Simulation summary

crystal, space group, functional, formation energy [eV atom⁻¹]
Ni4MoReTi6, "I4/mmm, no. 139", HSE06 hybrid DFT, -0.34
In5AuS4Se4, "P-42m, no. 111", DFT (PBEsol), -0.46